Computed values

When aqueous [Ce(H2NSO3)(H2O)8]²⁺ (tricapped trigonal prismatic, doublet, ligand bound by 1 sulfuryl O; ligand, in any protonation state: sulfamate) is calculated with ωB97M-V/SMD//B3LYP-D4 with no outer waters, the q_IAO(Ce) is 1.48 e, the sum of IAO partial charges over the atoms of the H2NSO3 ligand is -0.66 e, the mean IAO partial charge on the H₂O ligands is 0.15 e, the highest IAO charge on any H atom is 0.428 e and the Ce spin population is 1.01.

When the [Ce(P2O7)(H2O)6]⁻ anion in water (square antiprismatic, doublet, ligand bound by 2 phosphoryl O; ligand, in any protonation state: pyrophosphate) is calculated with ωB97M-V/SMD//B3LYP-D4 with no outer waters, the q_IAO(Ce) is 1.41 e, the sum of IAO partial charges over the atoms of the P2O7 ligand is -3.11 e, the mean IAO partial charge on the H₂O ligands is 0.12 e, the highest IAO charge on any H atom is 0.426 e and the Ce spin population is 1.01.